Calculations on Ga2Te5 in I4/m (+3.6% shear strain between [001] and [110]) with GGA-PBEsol (remark: doubtful) yield a low-frequency dielectric constant of 25.4.